First-principles data

When MgY₂ScC in P4/mmm is calculated with r2SCAN, the volume per atom is 23.0 Å³ per atom.

We ran r2SCAN on Sc₄In₂AsTe in Cmmm and found that its volume per atom is 24.3 Å³ per atom.

When KTlBr₂ in P4/mmm is calculated with PBEsol, the transverse wave speed c_T in a polycrystalline solid is 1.274 km/s and the elastic-constant Debye temperature T_D is 129.5 K.

When V₂CGe in R3m is calculated with HSE06, the calculated VBM–CBM gap is 0.00 eV. When V2CGe (MAX phase, P63/mmc) is measured, the band gap is 0 eV (a metal, no gap).

When MnGaAl₂ in I4/mmm is calculated with HISS, the density of states N(E) averaged over approximately E_F ± 0.2 eV is 0.352 states/eV per atom, the spin polarization near E_F is -18.56 % and the largest local spin magnetic moment μ_spin is 4.219 μ_B.

We ran PBEsol on CdGe₂SiP₄ in Fmm2 and found that its lowest zone-center optical phonon frequency (negative if imaginary) is 72.24 1/cm.

We ran M06 on OsP2 in Pnnm (on the lattice of OsAs2) and found that its calculated VBM–CBM gap is 1.94 eV. Measurements on unstrained OsP2 (Pnnm) find an optical gap of 1.2 eV (ceramic, 298 K, diffuse reflectance).

When BiSe₂ in Ibam is calculated with AM05, the density of states N(E) averaged over approximately E_F ± 0.4 eV is 0.278 states/eV per atom.

When Na₂HOBr in P2₁/m is calculated with PBEsol, the volume per atom is 16.5 Å³ per atom.

We ran HSE06 on Cd₅Hg₂S₆Se in Imm2 (uniaxially strained by +2% along [100]) and found that its calculated VBM–CBM gap is 1.25 eV.

When AsSCl in P6₃mc is calculated with r2SCAN+D3(BJ), the ΔE_f is -0.43 eV/atom.

We ran PBEsol+DMFT on L12 Mn₃Ge and found that its max. long-lived d moment (PM state) is 2.834 μ_B and its max. instantaneous d moment is 3.198 μ_B.